{"formula": "chromium silicon tritelluride", "case": "2D sheet, +3% equibiaxial in-plane strain", "xc": "GGA-PBE", "E_vac − E_VBM [eV]": 5.32}
{"formula": "CdSc2Se4", "case": "sheet", "xc": "r²SCAN", "E_vac − E_VBM [eV]": 5.62}
{"formula": "PtZr₂Se₆", "case": "2D sheet", "xc": "LDA", "E_vac − E_VBM [eV]": 5.43}
{"formula": "Mo2SeTe3", "case": "sheet, +1% uniaxial strain along a shortest lattice vector, other dimensions held", "xc": "r²SCAN", "remark": "doubtful", "E_vac − E_VBM [eV]": 5.30}
{"formula": "plumbous oxide", "case": "2D sheet", "xc": "r²SCAN", "E_vac − E_VBM [eV]": 4.79}
{"formula": "WSeTe", "case": "2D sheet, +2.4% equibiaxial in-plane strain", "xc": "r2SCAN+rVV10", "E_vac − E_VBM [eV]": 5.08}
{"formula": "cobalt dichloride", "case": "2D sheet, uniaxial strain ε_xx = -1.5%, x ∥ shortest lattice vector", "xc": "HSE03", "E_vac − E_VBM [eV]": 7.64}
{"formula": "MoSSe", "case": "2D sheet, -1.5% equibiaxial in-plane strain", "xc": "r²SCAN", "E_vac − E_VBM [eV]": 5.74}
{"formula": "indium(II) sulfide", "case": "2D sheet", "xc": "SCAN", "E_vac − E_VBM [eV]": 6.61}
{"formula": "tin dichloride", "case": "2D sheet", "xc": "HSE06@PBE", "E_vac − E_VBM [eV]": 7.39}
{"formula": "In₄Se₃S", "case": "2D sheet", "xc": "r²SCAN", "remark": "doubtful", "E_vac − E_VBM [eV]": 6.33}
{"formula": "titanous fluoride", "case": "2D sheet, -1% equibiaxial in-plane strain", "xc": "r²SCAN", "E_vac − E_VBM [eV]": 5.23}
{"formula": "Bi₂ZnTe₄", "case": "2D sheet", "xc": "HSE06@PBE", "E_vac − E_VBM [eV]": 5.20}
{"formula": "In₃SbTe₆", "case": "2D sheet", "xc": "GGA-PBEsol", "remark": "doubtful", "E_vac − E_VBM [eV]": 5.22}
{"formula": "TiSnS4", "case": "sheet, +2% biaxial strain in its plane", "xc": "GGA-PBE", "E_vac − E_VBM [eV]": 6.55}
{"formula": "In2TaNbP4I4", "case": "sheet, on the lattice of In2TaNbP4Br4", "xc": "GGA-PBE", "remark": "doubtful", "E_vac − E_VBM [eV]": 5.25}
{"formula": "CuTe₂Cl", "case": "2D sheet, +3.6% equibiaxial in-plane strain", "xc": "r²SCAN", "E_vac − E_VBM [eV]": 5.39}
{"formula": "Mo₂W₂S₅Se₃", "case": "2D sheet, +3.6% in-plane uniaxial strain perpendicular to the shortest lattice vector, other dimensions fixed", "xc": "r²SCAN", "remark": "doubtful", "E_vac − E_VBM [eV]": 5.41}
{"formula": "germanium(II) selenide", "case": "2D sheet, +2.25% uniaxial strain along the shortest lattice vector, other dimensions fixed", "xc": "GGA-PBE", "E_vac − E_VBM [eV]": 4.72}
{"formula": "GaSBr", "case": "sheet", "xc": "vdW-DF-cx", "E_vac − E_VBM [eV]": 6.20}
{"formula": "SnSb2Te4", "case": "sheet", "xc": "r²SCAN", "E_vac − E_VBM [eV]": 4.88}
{"formula": "HfSeTe", "case": "2D sheet", "xc": "HSE", "E_vac − E_VBM [eV]": 4.80}
{"formula": "tin(II) selenide", "case": "2D sheet, +2% equibiaxial in-plane strain", "xc": "GGA-PBE", "E_vac − E_VBM [eV]": 4.66}
{"formula": "Sn₂SSe", "case": "2D sheet", "xc": "LDA", "E_vac − E_VBM [eV]": 4.43}
{"formula": "TiMnCl₆", "case": "2D sheet, -1.2% equibiaxial in-plane strain", "xc": "PBE+D2", "E_vac − E_VBM [eV]": 6.19}
{"formula": "W₂S₃Se", "case": "2D sheet", "xc": "GGA-PBEsol", "remark": "doubtful", "E_vac − E_VBM [eV]": 5.35}
{"formula": "WMoSe4", "case": "sheet", "xc": "GGA-PBE", "E_vac − E_VBM [eV]": 5.21}
{"formula": "aluminium nitride", "case": "2D sheet", "xc": "PW91", "E_vac − E_VBM [eV]": 5.37}
{"formula": "tin(II) oxide", "case": "2D sheet, uniaxial strain ε_xx = +2.4%, x ∥ shortest lattice vector", "xc": "HSEsol", "E_vac − E_VBM [eV]": 6.05}
{"formula": "Sn₃Se₅S", "case": "2D sheet", "xc": "GGA-PBEsol", "remark": "doubtful", "E_vac − E_VBM [eV]": 6.19}
{"formula": "Sn₃Se₄S₂", "case": "2D sheet", "xc": "GGA-PBE", "E_vac − E_VBM [eV]": 6.16}
{"formula": "In₆Se₅S", "case": "2D sheet, uniaxial strain ε_xx = +1%, x ∥ shortest lattice vector", "xc": "GGA-PBEsol", "remark": "doubtful", "E_vac − E_VBM [eV]": 6.05}